Calculated properties

At the r2SCAN-L level, Cd substituting for Ni in Ni2SiO4 (space group Fd-3m) (1 in 8) shows a net spin magnetic moment per cell of 14 μ_B and a maximum spin magnetic moment on a single atom of 1.621 μ_B.
At the DFT-HSE06 level, Zr2PdAl2 (space group P4/mbm) shows a calculated band gap of 0.00 eV.
At the DFT-PBEsol level, ZrScTi<sub>2</sub>Ni<sub>8</sub>Al<sub>4</sub> (space group I4/mmm) shows an average DOS within approximately ±0.4 eV of the Fermi level of 0.704 states/eV per atom and an enthalpy of mixing ΔH<sub>mix</sub> from the P4/mmm end members ScTiNi<sub>4</sub>Al<sub>2</sub> and ZrTiNi<sub>4</sub>Al<sub>2</sub> of -1.183 meV/atom.
At the DFT (LDA) level, Ca<sub>3</sub>Al<sub>4</sub>Sn<sub>2</sub> (space group P31m) shows an average DOS within approximately ±0.4 eV of the Fermi level of 0.345 states/eV per atom.
According to DFT-HSE06, a neutral native Ca interstitial (Ca<sub>i</sub>) in SrCaGa<sub>4</sub>O<sub>8</sub> (space group Imm2) (28-atom supercell, referenced to the pure elements) has a formation enthalpy of -0.28 eV.
At the DFT-HSE06 level, the (010) surface plane of PdNi<sub>2</sub>Ge<sub>2</sub> (space group Pm) (film 12.9 angstroms in thickness) shows an average DOS within approximately ±0.2 eV of the Fermi level of 0.299 states/eV per atom.
At the DFT-HSE06 level, a sheet of In2S2Se shows a calculated widest DOS gap near the Fermi level E<sub>F</sub> of 1.378 eV and a calculated energy gap between occupied and unoccupied states of 1.378 eV.
At the PET-OMat-S (machine-learned potential) level, TiZnGa (space group P-6m2) shows a bulk elastic modulus of 109 GPa.
At the DFT-r2SCAN level, the (11-20) surface of LaPdAs (space group P63/mmc) (4.4 Å film) shows a mean distance to the closest neighbouring atom of 2.654 Å, a film thickness (nucleus to nucleus) of 2.372 Å and a minimum distance between any two atoms of 2.526 Å.
According to PET-OMAD-S (machine-learned potential), a neutral C vacancy (site 1 of 2) in W4Mo2C3 (space group Cm) (27-atom cell, from the pure elements) has a formation enthalpy of 1.09 eV.
At the SG4 level, Na3GaH6 (space group Fm-3m) shows a conduction-band effective mass of 0.33 m_e.
At the DFT (LDA) level, a neutral vacant Sb site (Va<sub>Sb</sub>) (5-fold site) in BaAgCuSb<sub>2</sub> (space group P4/nmm) (30-atom supercell, referenced to the pure elements) (remark: doubtful: it includes the strain energy of another functional's geometry) shows a formation enthalpy of 2.77 eV.
At the SevenNet-l3i5 (machine-learned potential) level, Ta2Mo (space group I4/mmm) shows a formation energy of -0.11 eV per atom.
According to HISS, Hf2Zr2GaSi (space group C2) has an average DOS within approximately ±0.4 eV of the Fermi level of 0.521 states/eV per atom and an enthalpy of mixing ΔH<sub>mix</sub> from the I422 end members Zr<sub>4</sub>GaSi and Hf<sub>4</sub>GaSi of 1.212 meV/atom.
According to DFT-PBEsol, the (010) surface of HfTa2MoC4 (space group C2/m) (6.3 Å film) has a surface energy of 3.38 J/m².
According to SOGGA11, a neutral interstitial H atom (H<sub>i</sub>) in Tl<sub>3</sub>OAt (space group P6<sub>3</sub>/mmc) (30-atom supercell, referenced to the pure elements) (remark: doubtful: it includes the strain energy of another functional's geometry) has a formation enthalpy of 2.19 eV.
According to MS-PBEl, a Ge-on-Si substitution (Ge<sub>Si</sub>) (4-fold site) in La<sub>2</sub>Au<sub>4</sub>GaSi<sub>3</sub> (space group P-4m2) (sublattice concentration 1/12) has an average DOS within approximately ±0.4 eV of the Fermi level of 0.349 states/eV per atom.
At the PET-OMat-S (machine-learned potential) level, Ti<sub>3</sub>Ta<sub>3</sub>Ge<sub>4</sub> (space group Amm2) shows an isotropic shear modulus μ (Hill approximation) of 91.71 GPa, a Hill-averaged Young's modulus of 231.5 GPa, a Poisson's ratio from the Hill-averaged bulk and shear moduli of 0.262, a longitudinal wave speed c<sub>L</sub> in a polycrystal of 5.361 km/s, a polycrystalline shear wave velocity of 3.044 km/s and a Debye temperature from elastic wave velocities of 396.6 K.
At the SevenNet-l3i5 (machine-learned potential) level, CdHg<sub>3</sub>Zn<sub>2</sub>S<sub>6</sub> (space group P3m1) shows a formation energy of -0.42 eV per atom.
According to DFT-r2SCAN, MgRuNiAl (space group F-43m) has a formation energy of -0.40 eV per atom.
According to DFT-PBEsol, the (001) surface of SrZnGa2 (space group Cmcm) (13.4 Å film) has a work function of 2.29 eV.
At the DFT-r2SCAN level, Ni<sub>12</sub>AlAs<sub>3</sub> (space group P4/mmm) (remark: doubtful: it includes the strain energy of another functional's geometry) shows a formation energy of -0.22 eV per atom.
At the HSE12 level, the (100) surface plane of Rh<sub>3</sub>In (space group Pmmn) (film 6.8 angstroms in thickness) (remark: doubtful: it includes the strain energy of another functional's geometry) shows a surface energy of 1.57 J/m².
According to v2-sregTM, MnFe<sub>6</sub>Ge<sub>6</sub> (space group P6/mmm) has an average DOS within approximately ±0.4 eV of the Fermi level of 0.616 states/eV per atom, a near-E<sub>F</sub> spin polarization of -33.85 % and a maximum spin magnetic moment on a single atom of 3.621 μ_B.
According to DFT-PBEsol, Fe<sub>2</sub>Ga<sub>8</sub>AlIn (space group I4/m) (remark: doubtful: the cell and its end members may not have kept one structure) has an enthalpy of mixing ΔH<sub>mix</sub> from the I4/mcm end members FeGa<sub>4</sub>Al and FeGa<sub>4</sub>In of 5.553 meV/atom.
According to MS-B86bl, the (110) surface of MnNiSn (space group F-43m) (10.2 Å film) (remark: doubtful) has a near-E<sub>F</sub> spin polarization of -0.23 %.
According to DFT-HSE06, HfTiInN (space group P-3m1) has an average DOS within approximately ±0.4 eV of the Fermi level of 0.330 states/eV per atom.
At the DFT-HSE06 level, the (010) surface plane of In<sub>5</sub>NP<sub>3</sub>As (space group Cm) (film 4.0 angstroms in thickness) shows a conduction band minimum below the vacuum level of 3.45 eV.
According to DFT-r2SCAN, a (100) film of VRh<sub>8</sub> (t<sub>film</sub> ≈ 8 Å, surface ∥ parent {110}_cubic, outermost Rh → Ir) has a calculated band gap of 0.00 eV.
According to DFT-r2SCAN, D022 TiAl3 (space group I4/mmm) has an average DOS within approximately ±0.4 eV of the Fermi level of 0.423 states/eV per atom.
According to DFT-HSE06, a Hf-on-Zr substitution (Hf<sub>Zr</sub>) (14-fold site) in Zr<sub>5</sub>Al<sub>2</sub>Sn (space group Fmmm) (sublattice concentration 1/20) has a ΔE<sub>sub</sub> of 0.15 eV.
At the DFT-PBEsol level, FeCo<sub>9</sub> (space group P-6m2) shows a formation energy of 0.02 eV per atom.